Calculated properties

r²SCAN run on CoAl2S4 (Fd-3m) finished: average Bader volume per Co atom = 13.2 Å3, average Bader volume per Al atom = 4.6 Å3, average Bader volume per S atom = 25.4 Å3
r²SCAN run on Ni2SeY2 (R-3m) finished: average Bader volume per Y atom = 15.7 Å3, average Bader volume per Ni atom = 18.9 Å3, average Bader volume per Se atom = 32.1 Å3
r²SCAN run on Ba4F2NO (P2/m) finished: average Bader volume per Ba atom = 27.0 Å3, average Bader volume per O atom = 16.7 Å3, average Bader volume per N atom = 19.6 Å3, average Bader volume per F atom = 15.6 Å3
r²SCAN run on Al9Cu2La (I41/amd) finished: average Bader volume per La atom = 22.9 Å3, average Bader volume per Cu atom = 20.4 Å3, average Bader volume per Al atom = 15.3 Å3
r²SCAN run on AlF6K2Rb (P21/c) finished: average Bader volume per Rb atom = 24.9 Å3, average Bader volume per K atom = 19.8 Å3, average Bader volume per Al atom = 3.0 Å3, average Bader volume per F atom = 16.0 Å3
r²SCAN run on PtAu5 (Cmmm) finished: average Bader volume per Pt atom = 17.6 Å3, average Bader volume per Au atom = 17.2 Å3
r2SCAN+U run on Ac3Fe4O12Sr (Amm2) finished: average Bader volume per Sr atom = 15.9 Å3, average Bader volume per Fe atom = 7.1 Å3, average Bader volume per Ac atom = 19.7 Å3, average Bader volume per O atom = 12.1 Å3
r2SCAN+rVV10 run on BrCl3Cs2Yb (I4mm) finished: average Bader volume per Cs atom = 39.3 Å3, average Bader volume per Yb atom = 15.7 Å3, average Bader volume per Br atom = 44.8 Å3, average Bader volume per Cl atom = 33.7 Å3
r²SCAN run on CuPSn (P-6m2) finished: average Bader volume per Cu atom = 13.7 Å3, average Bader volume per Sn atom = 22.6 Å3, average Bader volume per P atom = 20.5 Å3
r2SCAN+rVV10 run on SrSnSe2 (P4/mmm) finished: average Bader volume per Sr atom = 18.9 Å3, average Bader volume per Sn atom = 25.1 Å3, average Bader volume per Se atom = 35.4 Å3
r²SCAN run on Ag3Au2In (C2/c) finished: average Bader volume per Ag atom = 16.9 Å3, average Bader volume per Au atom = 20.7 Å3, average Bader volume per In atom = 17.1 Å3
r2SCAN+rVV10 run on Ba2Bi5Ga (I4mm) finished: average Bader volume per Ba atom = 29.2 Å3, average Bader volume per Ga atom = 29.0 Å3, average Bader volume per Bi atom = 38.6 Å3